Task: estimate the HSE result for LaCuGe2 (R-3m).
Answer: N(E) within ~0.2 eV of E_F 0.196 states/eV per atom, ⟨v_F⟩ 5.297 10⁵ m/s, C11 129.8 GPa, C12 69.22 GPa, C13 56.45 GPa and C33 134.9 GPa

In the lab, unstrained CoNi3 (Fm-3m) shows an ordered moment of 1.9 μB (for Co, neutron diffraction).
Task: estimate the HISS result for CoNi3 (R-3m) (+2.4% biaxial strain in (0001), no Poisson relaxation).
Answer: N(E) within ~0.2 eV of E_F 0.274 states/eV per atom, spin polarisation near the Fermi level -22.53 %, maximum site-projected spin moment 2.003 μB, E_strained − E_unstrained 10.78 meV/atom and average in-plane stress (tensile positive) 5.445 GPa

Q: What does LDA give for Zr4AlC2Sb (P-6m2)?
A: The N(E) within ~0.2 eV of E_F is 0.381 states/eV per atom.

Q: What does r²SCAN give for anti-ThCr2Si2-type Er2BiO2 (I4/mmm)?
A: The N(E) within ~0.2 eV of E_F is 2.022 states/eV per atom, the spin polarisation near the Fermi level is -94.66 % and the maximum site-projected spin moment is 2.748 μB.

Q: What does LDA give for WHfNbO6 (P312)?
A: The N(E) within ~0.2 eV of E_F is 0.772 states/eV per atom.

Task: estimate the r²SCAN result for MgY3N (Pm-3m) (-3% (001) biaxial strain) (remark: doubtful: the average over energy may be far from the value at the Fermi level itself, and can even change the other way).
Answer: N(E) within ~0.2 eV of E_F 0.909 states/eV per atom

Task: estimate the GGA-PBEsol result for YCd2 (P6/mmm).
Answer: N(E) within ~0.2 eV of E_F 0.710 states/eV per atom, ⟨v_F⟩ 5.298 10⁵ m/s, directionally averaged bare plasma frequency 5.212 eV, in-plane Drude plasma frequency 4.545 eV, Drude ħω_p (c-axis component) 6.338 eV and bulk resistivity × MFP, directional mean 11.20 10⁻¹⁶ Ω m²

Task: estimate the SG4 result for Sn2Pb3Si3 (Cmm2).
Answer: N(E) within ~0.2 eV of E_F 0.189 states/eV per atom

Task: estimate the OFR2 result for Y4AsBiSb2 (Cmmm) (-2.4% biaxial strain in the (001) plane).
Answer: N(E) within ~0.2 eV of E_F 0.137 states/eV per atom, E_strained − E_unstrained 15.25 meV/atom and average in-plane stress (tensile positive) -3.557 GPa

Q: What does BLYP give for Ti2Nb4C3 (P-3m1)?
A: The N(E) within ~0.2 eV of E_F is 0.874 states/eV per atom.

Task: estimate the r2SCAN+SOC result for PdCu2Sn4 (R-3m).
Answer: N(E) within ~0.2 eV of E_F 0.349 states/eV per atom

Q: What does HISS give for Au2Al (C2/m) (remark: doubtful: it relaxed to a cell whose proportions differ from the given one's by over 8%)?
A: The N(E) within ~0.2 eV of E_F is 0.194 states/eV per atom.

Q: What does HSE give for AuSnSb (P3m1)?
A: The N(E) within ~0.2 eV of E_F is 0.384 states/eV per atom and the ⟨v_F⟩ is 12.57 10⁵ m/s.

Q: What does r²SCAN give for TaAgCo4 (F-43m)?
A: The N(E) within ~0.2 eV of E_F is 1.017 states/eV per atom, the spin polarisation near the Fermi level is -61.63 % and the maximum site-projected spin moment is 1.731 μB.

Q: What does r2SCAN+SOC give for ZrMo3Ge2 (I4mm)?
A: The N(E) within ~0.2 eV of E_F is 0.423 states/eV per atom.

Task: estimate the r²SCAN result for LuScTe (P4/nmm).
Answer: N(E) within ~0.2 eV of E_F 0.805 states/eV per atom, directionally averaged bare plasma frequency 3.249 eV, in-plane Drude plasma frequency 3.388 eV, Drude ħω_p (c-axis component) 2.952 eV, bulk resistivity × MFP, directional mean 17.50 10⁻¹⁶ Ω m² and basal-plane ρλ 16.21 10⁻¹⁶ Ω m²

Q: What does GGA-PBEsol give for In3Au4Sn (Im-3m) (on the lattice of Mg3Au4Sn)?
A: The N(E) within ~0.2 eV of E_F is 0.380 states/eV per atom.

Task: estimate the LDA result for LaYAgZn (F-43m).
Answer: N(E) within ~0.2 eV of E_F 1.056 states/eV per atom and ⟨v_F⟩ 3.143 10⁵ m/s

Task: estimate the HSE result for ScMg3 (P6_3/mmc).
Answer: N(E) within ~0.2 eV of E_F 0.766 states/eV per atom

Task: estimate the LAK result for 2H-NbS2 ([1-100]–[0001] shear strain: +4.5%).
Answer: N(E) within ~0.2 eV of E_F 0.894 states/eV per atom

Q: What does GGA-PBEsol give for Pd4CuIn3 (P4/mmm) (lattice parameters set to Pd4CuAl3 values)?
A: The N(E) within ~0.2 eV of E_F is 0.303 states/eV per atom.

Task: estimate the r²SCAN result for HfGe2 (Fddd).
Answer: N(E) within ~0.2 eV of E_F 0.326 states/eV per atom, directionally averaged bare plasma frequency 5.956 eV and bulk resistivity × MFP, directional mean 12.55 10⁻¹⁶ Ω m²

Q: What does GGA-PBEsol give for Zr2MoRh (P4/mmm) (lattice parameters set to Zr2MoAg values)?
A: The N(E) within ~0.2 eV of E_F is 0.891 states/eV per atom, the ⟨v_F⟩ is 3.162 10⁵ m/s, the directionally averaged bare plasma frequency is 4.316 eV, the in-plane Drude plasma frequency is 4.378 eV, the Drude ħω_p (c-axis component) is 4.188 eV and the bulk resistivity × MFP, directional mean is 11.27 10⁻¹⁶ Ω m².

Task: estimate the WC result for ordered CaCuSi0.5Ge0.5 (P-6m2).
Answer: N(E) within ~0.2 eV of E_F 0.796 states/eV per atom